* C₄H₅N₃O₂ (P1, triclinic), at 4 GPa: HSE06+D3 (remark: doubtful) electron effective mass 2.48 m_e
* InAl7As7P (Cm), -3% biaxial strain in the (100) plane: DFT-PBEsol (remark: doubtful) electron effective mass 0.31 m_e
* HgNa₄P₂ (R3̄m, rhombohedral): DFT-PBEsol electron effective mass 0.22 m_e
* Cl₆CoTi (R3̄, rhombohedral): TASK (remark: doubtful) electron effective mass 1.51 m_e
* C₆H₄BrNO (P2₁/c, monoclinic), at 2 GPa: r²SCAN+D3(BJ) (remark: doubtful) electron effective mass 3.69 m_e
* In₂Li₂STe₃ (C2, monoclinic): DFT-PBEsol electron effective mass 0.20 m_e
* C20H8N2S4 (P21): HSE12 electron effective mass 4.30 m_e
* KLaSSe (R3m): PBEsol+SOC electron effective mass 0.64 m_e